Computed values

| crystal | symmetry | case | theory | remark | result |
|---|---|---|---|---|---|
| tetragonal Al3Hf | I4/mmm, tetragonal | aluminum-on-hafnium antisite, Strukturbericht D0_22 | PBEsol + dilute-defect thermodynamics | not checked against measurements | Arrhenius formation energy at 300 °C at exact stoichiometry 1.93 eV; Arrhenius formation energy at 300 °C in Al-rich material (0.2 at.% excess Al) 0.00 eV; Arrhenius formation energy at 300 °C in Hf-rich material (0.2 at.% excess Hf) 2.99 eV |
| cubic RuSi | Pm-3m, cubic | ruthenium-on-silicon antisite | RPBE + dilute-defect thermodynamics | not checked against measurements | Arrhenius formation energy at 300 °C at exact stoichiometry 4.12 eV; Arrhenius formation energy at 300 °C in Ru-rich material (0.2 at.% excess Ru) 2.80 eV; Arrhenius formation energy at 300 °C in Si-rich material (0.2 at.% excess Si) 5.44 eV |
| cubic Al3Lu | Pm-3m, cubic | Lu_Al antisite paired with an Al interstitial, lowest-energy configuration found | PBEsol + dilute-defect thermodynamics | not checked against measurements | Arrhenius formation energy at 300 °C at exact stoichiometry 3.62 eV; Arrhenius formation energy at 300 °C in Al-rich material (0.2 at.% excess Al) 4.81 eV; Arrhenius formation energy at 300 °C in Lu-rich material (0.2 at.% excess Lu) 2.06 eV |
| VSi2 | P6222 | V on Si's site | PBEsol + dilute-defect thermodynamics | not checked against measurements | Arrhenius formation energy at 300 °C at exact stoichiometry 2.09 eV; Arrhenius formation energy at 300 °C in Si-rich material (0.2 at.% excess Si) 5.25 eV; Arrhenius formation energy at 300 °C in V-rich material (0.2 at.% excess V) 0.00 eV |